Calculated properties

Q: What does DFT (r2SCAN) give for cubic MgRbCs2F6 [Fm-3m]?
A: The average Bader volume of Cs is 36.0 Å3, the average Bader volume of Rb is 23.4 Å3, the average Bader volume of Mg is 4.3 Å3 and the average Bader volume of F is 16.6 Å3.

Q: What does r²SCAN+rVV10 give for monoclinic Pu2UTl2Se6 [C2/m]?
A: The average Bader volume of Tl is 32.5 Å3, the average Bader volume of U is 21.0 Å3, the average Bader volume of Pu is 21.7 Å3 and the average Bader volume of Se is 35.6 Å3.

Q: What does DFT (r2SCAN) give for FeB-type LaSi?
A: The average Bader volume of La is 25.5 Å3 and the average Bader volume of Si is 26.4 Å3.

Q: What does DFT (r2SCAN) give for tetragonal BiNi2Sc5 [I4/mcm]?
A: The average Bader volume of Sc is 13.9 Å3, the average Bader volume of Ni is 26.9 Å3 and the average Bader volume of Bi is 42.5 Å3.

Q: What does r²SCAN+U give for orthorhombic PuCeI4 [Imma]?
A: The average Bader volume of Ce is 25.5 Å3, the average Bader volume of Pu is 25.8 Å3 and the average Bader volume of I is 51.0 Å3.

Task: estimate the r²SCAN+rVV10 result for Cr(O2)F2 [C2/m].
Answer: average Bader volume of Cr 7.6 Å3, average Bader volume of O 12.6 Å3 and average Bader volume of F 13.4 Å3

Q: What does r²SCAN+rVV10 give for Tl4Sc3NpSe8 [R-3m]?
A: The average Bader volume of Tl is 29.6 Å3, the average Bader volume of Sc is 11.1 Å3, the average Bader volume of Np is 21.2 Å3 and the average Bader volume of Se is 31.9 Å3.

Task: estimate the DFT (r2SCAN) result for CrNi3Rh2 [C2/m].
Answer: average Bader volume of Cr 9.9 Å3, average Bader volume of Ni 11.1 Å3 and average Bader volume of Rh 14.8 Å3